Computed values

We ran PET-OMAD-S (machine-learned potential) on Pd5AuAl6 [P2/m] and found that its V/N is 14 Å³ per atom. When PbSnCaSrTe<sub>4</sub> [P2/m, no. 10] is calculated with PET-OMAD-S (machine-learned potential), the V/N is 33 Å³ per atom.